Simulation summary

[PBEsol on HSE06 geometries] corundum (Al2O3), O self-interstitial complexed with a substitutional Hf impurity at the Al site, charge 0, spin 1/2, about C1 symmetry, nucleus: Al with 6 O at 1.84 to 2.00 Å, 1.84 Å from the atom with the most spin (remark: this charge is never the stable one; the isotropic part lacks core polarization): a_iso(²⁷Al) = -11.6 MHz, ²⁷Al dipolar hyperfine coupling b (A∥ = a_iso + 2b) = 1.02 MHz
[DD-PBE0 on HSE06 geometries] w-AlN, Al vacancy defect complexed with a substitutional Sc impurity at the Al site, charge -1, spin 1, about Cs symmetry, nucleus: Al with 4 N at 1.87 to 1.90 Å, 1.87 Å from the atom with the most spin, mean of 2 alike (remark: the isotropic part lacks core polarization): a_iso(²⁷Al) = -14.1 MHz, ²⁷Al dipolar hyperfine coupling b (A∥ = a_iso + 2b) = 0.57 MHz